First-principles data

alpha-quartz SiO₂ (space group P3₂21), Si-site vacancy next to H in an interstitial position (V_Si–Hᵢ), overall spin moment 2 μB when the defect charge is +1, 1 μB when it is 0 by r²SCAN (remark: from an extrapolated curve; such values missed their lab check) -> relaxation energy (charge +1, from the geometry of charge 0) 2.33 eV